Simulation summary

Q: What does PET-OMat-S (machine-learned potential) give for a neutral yttrium self-interstitial (Y_i) in YCu3Al2 [P6/mmm] (54-atom host supercell, chemical potentials taken from the elemental phases) (remark: doubtful)?
A: The E_form is 1.01 eV.